r2SCAN+rVV10 gives a rhombohedral PtCoO<sub>2</sub> (01-12)/orthorhombic MoO<sub>3</sub> (100) junction a minimum atom–atom distance between film and substrate of 1.87 Å and an interfacial dipole shift of -1.64 eV.

r2SCAN+rVV10 predicts that a cubic HoRh (110)/cubic GaSb (110) junction has a minimum atom–atom distance between film and substrate of 2.49 Å and an interfacial dipole shift of -0.684 eV.

r2SCAN+rVV10 gives a cubic LaZn (110)/cubic BP (110) junction a minimum atom–atom distance between film and substrate of 2.26 Å and an interfacial dipole shift of -2.36 eV.

r2SCAN+rVV10 predicts that Pm-3m BaNbO3(111) on R-3 CaSnF6(01-12) has a minimum atom–atom distance between film and substrate of 2.07 Å and an interfacial dipole shift of -0.151 eV.